Simulation summary

## zirconium magnesium lanthanum oxynitride glass (Mg/(Zr+Mg+La) = 0.29, La/(Zr+Mg+La) = 0.14, N/(N+O) = 0.5)
r2SCAN+rVV10 results
remark: a learned potential made the glass
κ_min (Cahill-Pohl, 300 K): 0.99 W/(m K)
Cahill minimum lattice thermal conductivity κ_min at high temperature: 1.1 W/(m K)
longitudinal sound velocity: 5.81 km/s
shear wave speed: 2.98 km/s

## ZnSnOx glass (Zn:Sn = 78:22)
r2SCAN+rVV10 results
remark: a learned potential made the glass
κ_min (Cahill-Pohl, 300 K): 0.97 W/(m K)
Cahill minimum lattice thermal conductivity κ_min at high temperature: 1.1 W/(m K)
longitudinal sound velocity: 5.25 km/s
shear wave speed: 2.57 km/s